First-principles data

Be2Zn3CdSe2Te4 (C2), +2% uniaxial strain along [100] by hybrid DFT (HSE06) -> longest distance from Be to its first shell of neighbours 2.476 Å, mean transverse strain -0.658 %